{"formula": "In₃Al₂PSb₄", "sg": "C2, no. 5", "case": "+3% (001) biaxial strain", "xc": "PBEsol", "volume [Å³ per atom]": 30.9}
{"formula": "NbAg₇", "sg": "Fm3̄m, no. 225", "xc": "HSE06", "remark": "doubtful: a missing or small moment may come from starting with too little spin, or none", "density of states within about 0.2 eV of the Fermi level [states/eV per atom]": 0.939}
{"formula": "GdCuO3", "sg": "R-3c", "xc": "r²SCAN+SOC", "remark": "doubtful", "net moment [μB per atom]": 1.40}
{"formula": "Sc₂Al₃BN₆", "sg": "R3, no. 146", "case": "+3% (0001) biaxial strain", "xc": "r²SCAN", "hole mass (harmonic mean over directions) [m_e]": 0.832, "energy relative to the unstrained cell [meV/atom]": 16.96, "mean in-plane stress, positive in tension [GPa]": 8.345}
{"formula": "FeNi₉Zn₂", "sg": "P4/mmm, no. 123", "xc": "PBEsol+SOC", "density of states within about 0.4 eV of the Fermi level [states/eV per atom]": 1.086, "largest spin moment on one atom [μB]": 2.695, "largest orbital moment on one atom, in size [μB]": 0.052}
{"formula": "AgIrS₂", "sg": "P3̄m1, no. 164", "xc": "TM", "energy of formation [eV per atom]": -0.19}
{"formula": "BaGe3O4", "sg": "P-62c", "xc": "MACE-MPA-0 (machine-learned potential)", "shear modulus (Hill average) [GPa]": 13.22, "Young's modulus (Hill average) [GPa]": 34.21, "elastic constant C11 [GPa]": 26.11, "elastic constant C12 [GPa]": 17.91, "elastic constant C13 [GPa]": 21.99, "elastic constant C33 [GPa]": 122.6}
{"formula": "TiMoIr₄Ag₂", "sg": "P4̄m2, no. 115", "xc": "PBEsol", "volume [Å³ per atom]": 14.7}